Calculated properties

| Crystal | Symmetry | System | Functional | Remark | Result |
|---|---|---|---|---|---|
| atomic H adsorbed on Al-terminated RuAl(100) precovered with 1.9 dmbd per nm² | - | 1.61 nm² cell, dmbd: 2,3-dimethylbutadiene | rev-vdW-DF2 | this method missed its lab check on clean surfaces | H₂(g)-referenced formation energy -0.29 eV |
| hexagonal La2O3 | P-3m1 | N on O's site next to N on O's site, charge +3, spin 1/2, on the O site with 4 La at a mean 2.39 Å and the O site with 4 La at a mean 2.39 Å, about Ci symmetry, nucleus: N with 1 N at 1.18 Å and 4 La at 2.58 to 2.99 Å, part of the defect and with the most spin, mean of 2 alike | r2SCAN on HSE06 geometries | - | C_Q(¹⁴N) 4.88 MHz; Voronoi spin population of the atom 0.401 electrons |
| a-InGaZnO (In:Ga:Zn = 5:1:3) | - | Ga atom (bonded to 4 O; to 5 O without the defect; 3.37 Å from the defect) at interstitial H (charge -1; as a hydroxyl; nearest metals Zn at 2.3 Å, In at 2.6 Å, Ga at 2.8 Å, In at 2.9 Å and Zn at 3.0 Å) | r²SCAN | such values missed their lab check; a learned potential made the glass; it may ionize in a larger cell; metals trap two of the electrons, and in HSE06 such forms are almost never as stable as charge +1 | ⁷¹Ga quadrupolar coupling constant C_Q 15.1 MHz; quadrupolar asymmetry parameter η_Q 0.45 |
| a-InGaZnO (In:Ga:Zn = 3:1:1) | - | O atom (neighbours Ga at 1.90 Å (which has 4 O), In at 2.15 Å (5 O), In at 2.32 Å (6 O), In at 2.32 Å (6 O); 2.04 Å from the defect) at an O vacancy (charge +2; the missing O was bonded to 2 In and 1 Ga; nearest metals Ga at 1.8 Å, In at 2.0 Å, In at 2.5 Å, In at 3.4 Å and Zn at 3.5 Å) | LAK with a full core hole on r2SCAN geometries | such values missed their lab check; a learned potential made the glass; includes a lasting rearrangement of the glass | change in oxygen K-edge X-ray absorption onset energy from that of the same atom without the defect 0.46 eV; O K-edge XANES centroid shift (same atom, with defect minus without) -0.07 eV |
| bare bixbyite In2O3(111) | - | O atom (bonded to H and C) of intact adsorbed HCOOH, coverage 0.56 per nm² | r2SCAN ΔSCF on r2SCAN+rVV10 geometries | not checked against measurements; at best metastable, as a reacted form is lower; a bond of the surface opens | change in oxygen 1s binding energy from that of oxygen bonded to hydrogen and carbon in HCOOH vapor -3.57 eV; ΔE_IS(O 1s) relative to O bonded to H and C in gaseous HCOOH -1.84 eV; final-state (screening) part of the O 1s shift relative to O bonded to H and C in gaseous HCOOH -1.73 eV |
| 4H-SiC | No. 186 | Pd_Si defect, 4H polytype, charge state 0, S = 1, hexagonal Si site, approximately Cs symmetry | r2SCAN on HSE06 geometries | the ground state is unsure | total carbon spin population 1.20 electrons; total palladium spin population 0.59 electrons; total silicon spin population 0.21 electrons |
| Si vacancy near the interface of nitridated SiO₂ with the polar faces of 4H-SiC | - | 3.2 Å into the 4H-SiC from interface 1, the Si face, (0001), of 4H-SiC against nitrided SiO2, at a site bonded to 4 C | HSE06 | one site in one model; the defect moves or rebonds away from this site; its rebonding leaves an atom further out short of a bond; this method missed its lab check | isotropic hyperfine constant a_iso for C1̄3 on the atom carrying the most spin, charge state +1 125.2 MHz |
| gas-phase protolysis Rh(C2H4)2(acac) + HI → Rh(C2H4)2I + Hacac | - | Hacac: acetylacetone (enol), acac: acetylacetonate | ωB97X-D3(BJ) | - | interatomic distance R(Rh-I) of the newly created bond in the first product 2.56 Å; Mayer bond order of the new Rh-I bond in the first product 0.90; charge on Rh in the first product from Hirshfeld population analysis 0.33 e; distance between the newly bonded H and O atoms in the second product 1.01 Å; Mayer bond order of the new H-O bond in the second product 0.86 |
| amorphous In-Ga oxide (In:Ga = 1:5) | - | O atom (bonded to 3 Ga; 3.09 Å from the defect) at an O vacancy (charge 0; the missing O was bonded to 3 Ga; nearest metals Ga at 1.5 Å, Ga at 1.7 Å, Ga at 1.9 Å, Ga at 3.6 Å and Ga at 3.6 Å) | r²SCAN | such values missed their lab check; a learned potential made the glass | ¹⁷O C_Q 6.32 MHz; quadrupolar asymmetry parameter η_Q 0.09 |
| SiH₂Cl₂* ⟶ SiHCl₂* + H* on a 3.4 nm⁻² EtCp-precovered, Si-terminated CoSi₂(111) surface | - | slab cell with a surface area of 1.49 nm² | r2SCAN+rVV10//rev-vdW-DF2 | the same calculation in rev-vdW-DF2 missed its lab check on clean surfaces' barriers; the layer has a lower arrangement that the search missed; the barrier may be too high, as the path starts above the reactants' lowest state; DFT didn't follow the whole path; the clean surface's cell may differ in width; the clean surface's value is doubtful | change in transition-state energy from the clean surface, with both energies relative to the gas 0.77 eV |
| PH₃ on Rh(100) | - | - | optB88-vdW//rev-vdW-DF2 | the same calculation in rev-vdW-DF2 missed its lab check | adsorption energy (negative values indicate binding) -1.75 eV |
| interstitial of H within the atomic layer of free-standing single-layer GaSe | - | - | r2SCAN+rVV10 | one charge is never the lowest in HSE06 (negative U); such values missed their lab check | ε(+1/0) − E_v 1.54 eV; E_c − ε(+1/0) 1.05 eV; (+1/0) charge transition level relative to the vacuum level -4.54 eV; ε(0/−1) − E_v 1.14 eV; E_c − ε(0/−1) 1.45 eV; (0/-1) charge transition level relative to the vacuum level -4.94 eV |
| a Si dangling bond (backed by one Ge, one O and one Si) near the interface of SiO2 on Si0.5Ge0.5(001) strained to Si | - | 0.7 Å into the Si0.5Ge0.5 from interface 2, total charge 0, reaction: Si-H → H in one of that atom's back bonds | HSE06 | one path at one site in one model; this method missed its lab check | E_TS − E_IS 1.92 eV; E_TS − E_FS 0.06 eV; reaction energy, ΔE 1.86 eV |
| amorphous In-Ga-Zn oxide (In:Ga:Zn = 2:3:1) | - | Ga atom (bonded to 4 O; 3.95 Å from the defect) at an O vacancy (charge +2; the missing O was bonded to 2 Ga and 1 Zn; nearest metals Ga at 2.0 Å, Zn at 2.1 Å, Zn at 2.7 Å, Ga at 3.2 Å and Ga at 3.2 Å) | r²SCAN | not checked against measurements; a learned potential made the glass; includes a lasting rearrangement of the glass; without the cell's charged background, about 0.2 eV higher per unit of positive charge; with the core hole its sign may differ | initial-state contribution to the Ga 1s binding energy shift from the average over Ga atoms in the defect-free film 0.16 eV; initial-state gallium 1s core-electron binding energy minus that of the same atom without the defect 0.20 eV |
| freestanding (1̄01)-oriented monoclinic HfO₂ (P21/c) thin film with a thickness of 8 cation layers | - | double-sided H₂O adsorption, 4 per side per 35 Å² cell | r2SCAN+rVV10 | not checked against measurements; some molecules are loosely bound and turn easily; sensitive to the arrangement of H; the k-mesh can miss a band edge | ionisation potential averaged over the two faces 6.96 eV; mean electron affinity of the two faces 2.31 eV |
| β-Si₃N₄ (0001) with surface densities of 6.0 nm⁻² for NH₂ and 6.0 nm⁻² for NH | - | N atom (in Cl4H3N2Si2; bonded to 2 H and N; donating an H bond to N) of the adsorbed product of the step N-Si(SiCl3)Cl2* + N2H4 → N-Si(SiCl3)Cl(NHNH2)* + HCl (earlier: Si2Cl6 binds at N-H and loses Cl as HCl; SiCl3 = trichlorosilyl), coverage = 0.67/nm2 | HSE06 ΔSCF on r2SCAN+rVV10 geometries | not checked against measurements; the product may have lower forms | ΔBE(N 1s) vs. N bonded to 2 H and N in N₂H₄(g) -1.67 eV |
| gaseous InMe(OMe) | - | name: methoxo(methyl)indium | G0W0@ωB97X-D3(BJ)//ωB97X-D3(BJ) | not checked against measurements | E_B of occupied level 7 (numbered from the HOMO, degenerate levels grouped) 14.1 eV; E_B of occupied level 8 (numbered from the HOMO, degenerate levels grouped) 14.2 eV; E_B of occupied level 9 (numbered from the HOMO, degenerate levels grouped) 14.3 eV; E_B of occupied level 10 (numbered from the HOMO, degenerate levels grouped) 14.7 eV; E_B of occupied level 11 (numbered from the HOMO, degenerate levels grouped) 15.0 eV; E_B of occupied level 12 (numbered from the HOMO, degenerate levels grouped) 15.2 eV |
| cassiterite (SnO₂) | - | Fe_Sn defect, spin magnetic moments of 4 and 5 μB in charge states 0 and -1, respectively | r²SCAN | this method missed its lab check | ε(0/−1) − E_v 0.77 eV; E_c − ε(0/−1) 1.01 eV |
| monoclinic Ga₂O₃ | - | F_O–V_Ga pair, CN(Ga site) = 4 O at 1.84 Å on average, CN(O site) = 3 Ga at 1.91 Å on average, total moment 1 μ_B in the -1 charge state and 0 μ_B in the -2 charge state, using the metastable structure of the -1 charge state | DD-r2SCAN | such values missed their lab check | classical (Franck-Condon) emission energy for radiative electron capture at charge -1 1.74 eV; vertical optical ionization energy, electron to the conduction band, initial charge state -2 4.55 eV |
| the reaction SiH2Cl2* → SiHCl2* + H* on Si-terminated IrSi(011) (axes b < a < c) precovered with 5.1 F per nm² | - | 1.57 nm² cell | harmonic transition-state theory on optB88-vdW//rev-vdW-DF2 | the same calculation in rev-vdW-DF2 missed its lab check on clean surfaces' barriers; it may split as it lands | 200 °C forward rate constant, log10(k/s⁻¹) 10.4; 300 °C forward rate constant, log10(k/s⁻¹) 10.7; 400 °C forward rate constant, log10(k/s⁻¹) 10.9 |
| diamond (C) | - | Ge_C–Mg_C pair, charge +1, spin 1/2, about Cs symmetry, nucleus: Mg with 9 C at 1.83 to 2.12 Å and 1 Ge at 2.25 Å, part of the defect, 1.86 Å from the atom with the most spin | HSE06 | the isotropic part lacks core polarization | ²⁵Mg principal hyperfine coupling constant of smallest magnitude 3.25 MHz; ²⁵Mg principal hyperfine coupling constant of intermediate magnitude 3.34 MHz; largest-magnitude principal value of the ²⁵Mg hyperfine tensor -4.92 MHz |
| gaseous Ti(O)H2 | - | name: dihydridooxotitanium | binary-encounter-Bethe (BEB) theory on G0W0 levels//ωB97X-D3(BJ) | not checked against measurements | total electron impact ionisation cross-section at 12 eV 0.223 Å²; total electron impact ionisation cross-section at 15 eV 1.25 Å²; total electron impact ionisation cross-section at 20 eV 2.83 Å²; total electron impact ionisation cross-section at 30 eV 4.69 Å²; total electron impact ionisation cross-section at 50 eV 6.09 Å²; total electron impact ionisation cross-section at 70 eV 6.45 Å² |
| alpha-GaN | - | B_Ga–Fe_Ga pair, charge +1, spin 3, about C1 symmetry, nucleus: N with 3 Ga at 1.93 Å, 3.83 Å from the atom with the most spin | r2SCAN on HSE06 geometries | a state with opposed spins is lower; not HSE06's ground state; in a test radical the isotropic part was over 25% off the all-electron value | isotropic ¹⁴N hfcc 9.22 MHz; ¹⁴N anisotropic hyperfine constant b (A∥ = a + 2b) 6.05 MHz |
| hexagonal Os | No. 194 | diffusion of interstitial nitrogen, along [001], where transport is fastest, 1 bar N₂ atmosphere, treated as an ideal dilute solution without compound formation | RPBE + harmonic transition-state theory on rescaled r2SCAN geometries and vibrations | the same calculation in r2SCAN missed its lab check on diffusivities; reaching this path from the most stable site may cost more | log10 permeability in atoms/(m·s) at 100 °C -44.3; log10 permeability in atoms/(m·s) at 400 °C -16.6; log10 permeability in atoms/(m·s) at 800 °C -3.7 |
| monoclinic ZrO₂, space group P21/c, doped with scandium (12.5% of cation sites) and containing 3.12% compensating oxygen vacancies | - | lattice-matched to the polar phase's (001) plane under +2% biaxial strain, own minimum-energy orientation, cation disorder from a single Zr₂₈Sc₄O₆₂ SQS | r2SCAN+rVV10 | - | effective coordination number (ECN) of Sc 6.1; mean bond distance of Sc to its bonded neighbours 2.122 Å; effective coordination number (ECN) of Zr 6.5; mean bond distance of Zr to its bonded neighbours 2.134 Å; effective coordination number (ECN) of O 3.4; mean bond distance of O to its bonded neighbours 2.134 Å |
| cleavage of hydrogen from surface-bound CH₂CH₂NCH₂, with CH₂CHNCH₂ and H both staying adsorbed, on Ni₂Al₃(101̄1) terminated by aluminum | - | - | harmonic transition-state theory on optB88-vdW//rev-vdW-DF2 | the same calculation in rev-vdW-DF2 missed its lab check on barriers | 200 °C forward rate constant, log10(k/s⁻¹) 9.9; 300 °C forward rate constant, log10(k/s⁻¹) 10.4; 400 °C forward rate constant, log10(k/s⁻¹) 10.8; log10 k_b (s⁻¹ per site, unit coverages) at 300 °C 6.3 |
| 3L WSe₂ (AbA/CaC/AcA) | - | stacking notation starts at the bottom, capitals mark anions | rev-vdW-DF2 | not checked against measurements; sensitive to the choice of valence shells | interlayer E_bind (per interface) 22.71 meV/Å² |
| orthorhombic Hf₀.₅Zr₀.₅O₂(100) slab supported on non-crystalline SiO₂ | - | Hf atom (bonded to 7 O at 2.07 to 2.25 Å; 5.8 Å from the defect's centre; 3.7 Å into the orthorhombic Hf0.5Zr0.5O2 from the interface) at interstitial H (charge +1; 3.9 Å into the orthorhombic Hf0.5Zr0.5O2 from the interface) in a stack | HSE06 ΔSCF | atoms' shifts narrowly missed their lab check; one small model of the interface; the alloy is an ordered stand-in; the frozen core made Hf's shifts 21% too large in test molecules | ΔE_B(Hf 4f) relative to the mean defect-free o-Hf₀.₅Zr₀.₅O₂ line 0.11 eV |
| Pca2_1 ZrO₂ (100) slab in vacuum (6 cation layers) | - | polar axis [001], bare (1×2) slab, 2 Lu on Zr sites and 1 oxygen vacancy per 51 Å², dopants in the topmost cation layer | LDA on r2SCAN+rVV10 geometries | not checked against measurements; the doped film is only metastable | ΔE_sol for host + bixbyite Lu₂O₃ → Lu-doped host + monoclinic ZrO₂ 0.080 eV per Lu; ΔE_vac(doped) − ΔE_vac(undoped) with ΔE_vac taken as dopant-side face minus far face -0.52 eV |
| InAlP2 | P-4m2 | Re on Al's site | HSE06 | - | 0–0 transition energy for electron capture starting from charge state +1 1.56 eV; structural relaxation energy after a defect of charge +1 captures an electron 0.11 eV; PL peak position for radiative electron capture by the +1 charge state 1.45 eV; photoluminescence linewidth at room temperature for recombination of a conduction-band electron with the defect in charge state +1 0.17 eV |
| 2H-MoS₂ | No. 194 | B_Mo defect | DD-RSH-CAM | this method missed its lab check | E_c − ε(−1/−2) 0.36 eV |
| bare Ru(0001) | - | band of the C-H stretch of CH3 bonded to Si (the lower in wavenumber of 2 such; one mode per cell) at the reacting site after the step SiMe3* → SiMe2* + Me* (earlier: SiMe3(NMe2) dissociates at its bond to NMe2), 1.0 nm² cell | rev-vdW-DF2 | not checked against measurements; the product may have lower forms | out-of-plane IR intensity per cell 0.0 km/mol |